Calculated properties

Q: What does r2SCAN give for a Zn atom (bonded to 5 O; 2.56 Å from the defect) at an O vacancy with one H 2.1 Å away (charge -1; as H on metal; the missing O was bonded to 1 Ga and 2 Zn; the metals nearest to the vacant site are Ga at 1.5 Å, Zn at 1.6 Å, Zn at 1.9 Å, Ga at 3.3 Å and Zn at 3.4 Å) in In-Ga-Zn oxide (amorphous, 1:1:4 metal atomic ratio) (remark: not checked against measurements; a learned potential made the glass; it may ionize in a larger cell; metals trap two of the electrons, and in HSE06 such forms are almost never as stable as charge +1; without the cell's charged background, about 0.2 eV higher per unit of positive charge; with the core hole its sign may differ)?
A: The initial-state Zn 1s binding energy relative to the average for zinc in the defect-free film is -0.33 eV and the initial-state chemical shift of the Zn 1s XPS binding energy from the same atom's defect-free value is -0.04 eV.

Task: estimate the r2SCAN result for a Zn atom (bonded to 3 O and 1 H; to 4 O without the defect; 1.69 Å from the defect) at an O vacancy with one H 3.9 Å away (charge -1; as H on metal; the missing O was bonded to 4 Zn; the metals nearest to the vacant site are Zn at 1.6 Å, Zn at 1.8 Å, Zn at 1.9 Å, Zn at 2.1 Å and Zn at 2.9 Å) in a-Ga-Zn-O (cation ratio Ga:Zn = 1:2) (remark: not checked against measurements; a learned potential made the glass; it may ionize in a larger cell; metals trap two of the electrons, and in HSE06 such forms are almost never as stable as charge +1; without the cell's charged background, about 0.2 eV higher per unit of positive charge; with the core hole its sign may differ).
Answer: initial-state Zn 1s binding energy relative to the average for zinc in the defect-free film 0.28 eV and initial-state chemical shift of the Zn 1s XPS binding energy from the same atom's defect-free value 0.38 eV

Q: What does r2SCAN give for a Zn atom (bonded to 4 O; 3.70 Å from the defect) at an O vacancy (charge 0; the missing O was bonded to 2 In and 2 Zn; nearest metals In at 1.2 Å, Zn at 2.0 Å, In at 2.5 Å, Zn at 2.7 Å and Zn at 3.6 Å) in amorphous In-Zn oxide (In:Zn = 1:5) (remark: not checked against measurements; a learned potential made the glass; with the core hole its sign may differ)?
A: The initial-state Zn 1s binding energy relative to the average for zinc in the defect-free film is 0.07 eV and the initial-state chemical shift of the Zn 1s XPS binding energy from the same atom's defect-free value is -0.02 eV.

Q: What does r2SCAN give for a Zn atom (bonded to 5 O; 2.49 Å from the defect) at interstitial H (charge -1; as a hydroxyl; nearest metals Ga at 2.4 Å, Zn at 2.5 Å, Zn at 2.5 Å, Ga at 2.8 Å and Ga at 3.0 Å) in amorphous Ga-Zn oxide (Ga:Zn = 1:1) (remark: not checked against measurements; a learned potential made the glass; metals trap two of the electrons; without the cell's charged background, about 0.2 eV higher per unit of positive charge; with the core hole its sign may differ)?
A: The initial-state Zn 1s binding energy relative to the average for zinc in the defect-free film is 0.12 eV and the initial-state chemical shift of the Zn 1s XPS binding energy from the same atom's defect-free value is -0.04 eV.

Q: What does r2SCAN give for a Zn atom (bonded to 4 O; 3.93 Å from the defect) at an O vacancy holding one H (charge -1; as H on metal; the missing O was bonded to 2 In and 2 Zn; nearest metals In at 2.0 Å, Zn at 2.0 Å, In at 2.1 Å, Zn at 2.3 Å and Ga at 3.4 Å) in In-Ga-Zn oxide (amorphous, 2:1:2 metal atomic ratio) (remark: not checked against measurements; a learned potential made the glass; it may ionize in a larger cell; metals trap two of the electrons, and in HSE06 such forms are almost never as stable as charge +1; without the cell's charged background, about 0.2 eV higher per unit of positive charge; with the core hole its sign may differ)?
A: The initial-state Zn 1s binding energy relative to the average for zinc in the defect-free film is -0.23 eV and the initial-state chemical shift of the Zn 1s XPS binding energy from the same atom's defect-free value is -0.06 eV.

Task: estimate the r2SCAN result for a Zn atom (bonded to 5 O; 2.26 Å from the defect) at an O vacancy with one H 3.7 Å away (charge -1; as H on metal; the missing O was bonded to 1 In, 1 Ga and 2 Zn; the metals nearest to the vacant site are Ga at 1.2 Å, Ga at 1.7 Å, Ga at 2.8 Å, Zn at 3.0 Å and In at 3.3 Å) in a-InGaZnO4 (cooling rate 3 K/ps) (remark: not checked against measurements; a learned potential made the glass; it may ionize in a larger cell; metals trap two of the electrons, and in HSE06 such forms are almost never as stable as charge +1; without the cell's charged background, about 0.2 eV higher per unit of positive charge; with the core hole its sign may differ).
Answer: initial-state Zn 1s binding energy relative to the average for zinc in the defect-free film 0.09 eV and initial-state chemical shift of the Zn 1s XPS binding energy from the same atom's defect-free value 0.15 eV

Q: What does r2SCAN give for a Zn atom (bonded to 5 O; 3.82 Å from the defect) at an O vacancy (charge 0; the missing O was bonded to 2 In and 2 Zn; nearest metals In at 1.5 Å, Zn at 1.9 Å, Zn at 2.4 Å, In at 2.5 Å and Zn at 2.9 Å) in amorphous In-Zn oxide (In:Zn = 1:2) (remark: not checked against measurements; a learned potential made the glass; includes a lasting rearrangement of the glass; with the core hole its sign may differ)?
A: The initial-state Zn 1s binding energy relative to the average for zinc in the defect-free film is -0.39 eV and the initial-state chemical shift of the Zn 1s XPS binding energy from the same atom's defect-free value is -0.14 eV.

Q: What does r2SCAN give for a Zn atom (bonded to 5 O; 2.38 Å from the defect) at interstitial H (charge +1; as a hydroxyl; nearest metals Zn at 2.4 Å, Ga at 2.4 Å, In at 2.4 Å, In at 2.5 Å and Zn at 2.6 Å) in In-Ga-Zn oxide (amorphous, 5:1:3 metal atomic ratio) (remark: not checked against measurements; a learned potential made the glass; without the cell's charged background, about 0.2 eV higher per unit of positive charge; with the core hole its sign may differ)?
A: The initial-state Zn 1s binding energy relative to the average for zinc in the defect-free film is 0.31 eV and the initial-state chemical shift of the Zn 1s XPS binding energy from the same atom's defect-free value is 0.35 eV.

Task: estimate the r2SCAN result for a Zn atom (bonded to 5 O; 2.41 Å from the defect) at an O vacancy (charge +2; the missing O was bonded to 1 In, 2 Ga and 1 Zn; nearest metals Zn at 2.4 Å, Ga at 2.5 Å, In at 2.8 Å, Ga at 2.9 Å and Ga at 3.5 Å) in In-Ga-Zn oxide (amorphous, 3:2:1 metal atomic ratio) (remark: not checked against measurements; a learned potential made the glass; without the cell's charged background, about 0.2 eV higher per unit of positive charge; with the core hole its sign may differ).
Answer: initial-state Zn 1s binding energy relative to the average for zinc in the defect-free film 0.46 eV and initial-state chemical shift of the Zn 1s XPS binding energy from the same atom's defect-free value 0.21 eV

Q: What does r2SCAN give for a Zn atom (bonded to 4 O; to 5 O without the defect; 2.27 Å from the defect) at an O vacancy holding one H (charge +1; as H on metal; the missing O was bonded to 2 Ga and 2 Zn; nearest metals Zn at 1.7 Å, Ga at 1.9 Å, Ga at 2.3 Å, Zn at 2.4 Å and Ga at 3.4 Å) in In-Ga-Zn oxide (amorphous, 1:3:2 metal atomic ratio) (remark: not checked against measurements; a learned potential made the glass; without the cell's charged background, about 0.2 eV higher per unit of positive charge; with the core hole its sign may differ)?
A: The initial-state Zn 1s binding energy relative to the average for zinc in the defect-free film is 0.65 eV and the initial-state chemical shift of the Zn 1s XPS binding energy from the same atom's defect-free value is 0.34 eV.

Q: What does r2SCAN give for a Zn atom (bonded to 4 O; 3.08 Å from the defect) at interstitial H (charge -1; as H on metal; nearest metals Zn at 1.7 Å, Zn at 1.7 Å, Zn at 3.1 Å, Zn at 3.1 Å and Zn at 3.3 Å) in In-Ga-Zn oxide (amorphous, 1:3:6 metal atomic ratio) (remark: not checked against measurements; a learned potential made the glass; usually not the lowest form at this charge; without the cell's charged background, about 0.2 eV higher per unit of positive charge; with the core hole its sign may differ)?
A: The initial-state Zn 1s binding energy relative to the average for zinc in the defect-free film is 0.01 eV and the initial-state chemical shift of the Zn 1s XPS binding energy from the same atom's defect-free value is -0.08 eV.

Task: estimate the r2SCAN result for a Zn atom (bonded to 4 O; 3.24 Å from the defect) at interstitial H (charge -1; as a hydroxyl; nearest metals Zn at 2.4 Å, Ga at 2.4 Å, Zn at 2.4 Å, Zn at 2.7 Å and Ga at 3.1 Å) in In-Ga-Zn oxide (amorphous, 2:1:3 metal atomic ratio) (remark: not checked against measurements; a learned potential made the glass; it may ionize in a larger cell; metals trap two of the electrons, and in HSE06 such forms are almost never as stable as charge +1; without the cell's charged background, about 0.2 eV higher per unit of positive charge; with the core hole its sign may differ).
Answer: initial-state Zn 1s binding energy relative to the average for zinc in the defect-free film -0.25 eV and initial-state chemical shift of the Zn 1s XPS binding energy from the same atom's defect-free value -0.02 eV

Q: What does r2SCAN give for a Zn atom (bonded to 4 O and 1 H; to 4 O without the defect; 2.03 Å from the defect) at interstitial H (charge -1; as H on metal; nearest metals Zn at 2.0 Å, In at 2.0 Å, Zn at 2.0 Å, Zn at 2.3 Å and Zn at 3.1 Å) in a-In-Zn-O (cation ratio In:Zn = 2:1) (remark: not checked against measurements; a learned potential made the glass; it may ionize in a larger cell; usually not the lowest form at this charge; without the cell's charged background, about 0.2 eV higher per unit of positive charge; with the core hole its sign may differ)?
A: The initial-state Zn 1s binding energy relative to the average for zinc in the defect-free film is 0.09 eV and the initial-state chemical shift of the Zn 1s XPS binding energy from the same atom's defect-free value is -0.05 eV.

Task: estimate the r2SCAN result for a Zn atom (bonded to 4 O; 2.85 Å from the defect) at an O vacancy holding two H (charge 0; as two H on metals; the missing O was bonded to 4 Zn; nearest metals Zn at 2.0 Å, Zn at 2.1 Å, Zn at 2.4 Å, Zn at 2.8 Å and Zn at 2.9 Å) in a-Ga-Zn-O (cation ratio Ga:Zn = 1:5) (remark: not checked against measurements; a learned potential made the glass; includes a lasting rearrangement of the glass; with the core hole its sign may differ).
Answer: initial-state Zn 1s binding energy relative to the average for zinc in the defect-free film 0.28 eV and initial-state chemical shift of the Zn 1s XPS binding energy from the same atom's defect-free value 0.24 eV

Task: estimate the r2SCAN result for a Zn atom (bonded to 5 O; to 4 O without the defect; 2.05 Å from the defect) at an O vacancy holding one H (charge +1; as H on metal; the missing O was bonded to 2 In and 2 Zn; nearest metals Zn at 2.0 Å, In at 2.1 Å, In at 2.1 Å, Ga at 3.7 Å and Ga at 3.7 Å) in In-Ga-Zn oxide (amorphous, 5:1:6 metal atomic ratio) (remark: not checked against measurements; a learned potential made the glass; includes a lasting rearrangement of the glass; without the cell's charged background, about 0.2 eV higher per unit of positive charge; with the core hole its sign may differ).
Answer: initial-state Zn 1s binding energy relative to the average for zinc in the defect-free film 0.07 eV and initial-state chemical shift of the Zn 1s XPS binding energy from the same atom's defect-free value 0.15 eV

Q: What does r2SCAN give for a Zn atom (bonded to 4 O; 3.70 Å from the defect) at an O vacancy (charge 0; the missing O was bonded to 1 Ga and 3 Zn; nearest metals Ga at 1.4 Å, Zn at 1.7 Å, Zn at 1.7 Å, Zn at 2.3 Å and Zn at 3.3 Å) in amorphous In-Ga-Zn oxide (In:Ga:Zn = 1:1:2) (remark: not checked against measurements; a learned potential made the glass; with the core hole its sign may differ)?
A: The initial-state Zn 1s binding energy relative to the average for zinc in the defect-free film is -0.01 eV and the initial-state chemical shift of the Zn 1s XPS binding energy from the same atom's defect-free value is -0.02 eV.

Q: What does r2SCAN give for a Zn atom (bonded to 4 O; 3.11 Å from the defect) at interstitial H (charge -1; as a hydroxyl; nearest metals Ga at 2.5 Å, In at 2.7 Å, In at 3.0 Å, Ga at 3.1 Å and Zn at 3.1 Å) in amorphous In-Ga-Zn oxide (In:Ga:Zn = 1:2:1) (remark: not checked against measurements; a learned potential made the glass; it may ionize in a larger cell; metals trap two of the electrons, and in HSE06 such forms are almost never as stable as charge +1; without the cell's charged background, about 0.2 eV higher per unit of positive charge; with the core hole its sign may differ)?
A: The initial-state Zn 1s binding energy relative to the average for zinc in the defect-free film is -0.08 eV and the initial-state chemical shift of the Zn 1s XPS binding energy from the same atom's defect-free value is 0.01 eV.

Q: What does r2SCAN give for a Zn atom (bonded to 4 O; 3.40 Å from the defect) at an O vacancy (charge +2; the missing O was bonded to 1 In and 2 Zn; nearest metals Zn at 2.0 Å, In at 2.1 Å, Zn at 2.4 Å, Zn at 3.4 Å and Zn at 3.4 Å) in amorphous In-Zn oxide (In:Zn = 1:1) (remark: not checked against measurements; a learned potential made the glass; includes a lasting rearrangement of the glass; without the cell's charged background, about 0.2 eV higher per unit of positive charge; with the core hole its sign may differ)?
A: The initial-state Zn 1s binding energy relative to the average for zinc in the defect-free film is -0.37 eV and the initial-state chemical shift of the Zn 1s XPS binding energy from the same atom's defect-free value is -0.03 eV.

Task: estimate the r2SCAN result for a Zn atom (bonded to 4 O; 2.24 Å from the defect) at interstitial H (charge -1; as a hydroxyl; nearest metals Zn at 2.2 Å, Zn at 2.4 Å, Zn at 2.5 Å, Zn at 2.5 Å and Zn at 2.6 Å) in a-In-Zn-O (cation ratio In:Zn = 1:3) (remark: not checked against measurements; a learned potential made the glass; it may ionize in a larger cell; metals trap two of the electrons, and in HSE06 such forms are almost never as stable as charge +1; without the cell's charged background, about 0.2 eV higher per unit of positive charge; with the core hole its sign may differ).
Answer: initial-state Zn 1s binding energy relative to the average for zinc in the defect-free film 0.41 eV and initial-state chemical shift of the Zn 1s XPS binding energy from the same atom's defect-free value 0.22 eV

Task: estimate the r2SCAN result for a Zn atom (bonded to 4 O; 2.40 Å from the defect) at interstitial H (charge +1; as a hydroxyl; nearest metals Zn at 2.4 Å, Ga at 2.4 Å, Ga at 2.6 Å, Zn at 2.6 Å and Ga at 2.8 Å) in a-Ga-Zn-O (cation ratio Ga:Zn = 2:1) (remark: not checked against measurements; a learned potential made the glass; includes a lasting rearrangement of the glass; without the cell's charged background, about 0.2 eV higher per unit of positive charge; with the core hole its sign may differ).
Answer: initial-state Zn 1s binding energy relative to the average for zinc in the defect-free film -0.36 eV and initial-state chemical shift of the Zn 1s XPS binding energy from the same atom's defect-free value 0.08 eV

Task: estimate the r2SCAN result for a Zn atom (bonded to 4 O; 3.39 Å from the defect) at an O vacancy (charge +2; the missing O was bonded to 1 In, 2 Ga and 1 Zn; nearest metals Zn at 2.2 Å, Ga at 2.3 Å, Ga at 2.4 Å, In at 2.5 Å and Zn at 3.4 Å) in In-Ga-Zn oxide (amorphous, 3:1:2 metal atomic ratio) (remark: not checked against measurements; a learned potential made the glass; without the cell's charged background, about 0.2 eV higher per unit of positive charge; with the core hole its sign may differ).
Answer: initial-state Zn 1s binding energy relative to the average for zinc in the defect-free film -0.03 eV and initial-state chemical shift of the Zn 1s XPS binding energy from the same atom's defect-free value 0.08 eV